Calculated properties

At the r2SCAN ΔSCF on r2SCAN+rVV10 geometries level, a C atom (in a molecule with no bond to the surface; bonded to 3 H and C; one of 2 alike) of intact adsorbed 3-hexyne on α-cristobalite SiO$_2$(101) slab with single (Q3) silanols at a coverage of 4.9 nm⁻² (adsorbed at an areal density of 0.61/nm²) (remark: not checked against measurements) shows a core-level C 1s binding-energy shift (relative to C bonded to 3 H and C in gaseous hexyne) of -0.45 eV, an initial-state part of the C 1s shift (relative to C bonded to 3 H and C in gaseous hexyne) of 0.21 eV and a final-state (screening) part of the C 1s shift (relative to C bonded to 3 H and C in gaseous hexyne) of -0.66 eV.
At the r²SCAN level, an O vacancy–Cl complex near the amorphous Al$_2$O$_3$/bixbyite In$_2$O$_3$(001) interface (located in bixbyite-type In$_2$O$_3$ at a distance of 7.3 Å from interface 1) (remark: one site in one model; not checked against measurements) shows a Cl binding energy at fixed charge state q = +1 (free-atom reference, positive = bound) of 3.01 eV, an energy released on capturing an isolated chlorine atom from vacuum (E$_F$ − E$_V$ = 0 in bixbyite In$_2$O$_3$) of 1.12 eV, an E$_b$ vs. free Cl atom (E$_F$ = E$_v$ + E$_g$/2 in bixbyite In$_2$O$_3$, > 0 if bound) of 1.96 eV and a binding energy relative to an isolated Cl atom with the Fermi level at the conduction band minimum of bixbyite In$_2$O$_3$ (positive = bound) of 2.79 eV.
According to r2SCAN+rVV10, Al–Ge co-doped polar o-phase HfO$_2$ (Pca2_1) with Al on 12.5% and Ge on 6.25% of cation sites, compensated by vacancies on 3.12% of O sites (cell relaxed to zero stress, single Hf$_{26}$Al$_4$Ge$_2$O$_{62}$ SQS, all units switched together via the tetragonal structure) (remark: the polar phase is strongly distorted; the tetragonal structure is distorted) has a mean anion displacement between the two polarization states, relative to the cations of 0.353 angstrom and an effective anion charge averaged over the switching path of -1.91 e.
According to transition-state theory on optB88-vdW//r2SCAN+rVV10, the reaction [C6H5N]H* + Hf(NO3)4 → [C6H5N]Hf(NO3)3* + HNO3 at a full inhibitor layer of aniline (bound by aniline → C6H6N* + ½ H2; 5.4 per nm²) on bare Cu(111) (1.48 nm² cell, gas at 10 Pa) (remark: not checked against measurements; a lower path may exist; from a constrained structure, not a true saddle; the final products' energy is unknown; with estimated vibrations) has a log10 of the net rate per site in s⁻¹ at 150 °C, ignoring competing reactions of -90.6, a log10 of the net rate per site in s⁻¹ at 250 °C, ignoring competing reactions of -73.5 and a log10 of the net rate per site in s⁻¹ at 350 °C, ignoring competing reactions of -61.8.